Simulation summary

TeO$_{3}$ (Pnna) | r²SCAN (remark: without LO-TO splitting) | highest phonon wavenumber at q = 0 (without LO–TO splitting): 850 1/cm
Ti$_{4}$Ru$_{3}$In (P4/mmm) | PET-OMat-S (machine-learned potential) (remark: without LO-TO splitting) | highest phonon wavenumber at q = 0 (without LO–TO splitting): 299 1/cm
RhCu5 (P4/mmm) | HSE (remark: without LO-TO splitting) | highest phonon wavenumber at q = 0 (without LO–TO splitting): 243 1/cm
NaAg$_{2}$InCl$_{6}$ (R3), -4.5% (0001) biaxial strain | r2SCAN+D3(BJ) (remark: without LO-TO splitting) | highest phonon wavenumber at q = 0 (without LO–TO splitting): 285 1/cm
NiAs-type TiSe, +2% (11$\bar{2}$0) biaxial strain, out-of-plane dimension fixed | HSE (remark: without LO-TO splitting) | highest phonon wavenumber at q = 0 (without LO–TO splitting): 258 1/cm
alpha-CdSO4 (Pmn21) | GGA-PBEsol (remark: without LO-TO splitting) | highest phonon wavenumber at q = 0 (without LO–TO splitting): 1114 1/cm
Fe$_{2}$MnPd (Cmmm) | GGA-PBEsol (remark: not the ground state; without LO-TO splitting) | highest phonon wavenumber at q = 0 (without LO–TO splitting): 301 1/cm
BaCdGa (P6$_{3}$/mmc) | PET-OMAD-S (machine-learned potential) (remark: without LO-TO splitting) | highest phonon wavenumber at q = 0 (without LO–TO splitting): 138 1/cm
Na$_{2}$InBiIBr$_{5}$ (P1) | PET-OMat-S (machine-learned potential) (remark: without LO-TO splitting) | highest phonon wavenumber at q = 0 (without LO–TO splitting): 148 1/cm
Ga$_{3}$BP$_{4}$ (R3m), ε_[0001] = +1%, uniaxial | r²SCAN (remark: without LO-TO splitting) | highest phonon wavenumber at q = 0 (without LO–TO splitting): 713 1/cm
ordered SrSe$_{0.25}$Te$_{0.75}$ (Cmmm) | GGA-PBEsol (remark: without LO-TO splitting) | highest phonon wavenumber at q = 0 (without LO–TO splitting): 159 1/cm
InAl$_{2}$GaAs$_{2}$Sb$_{2}$ (Pm), +1.5% (010) biaxial strain, out-of-plane dimension fixed | r²SCAN (remark: without LO-TO splitting) | highest phonon wavenumber at q = 0 (without LO–TO splitting): 339 1/cm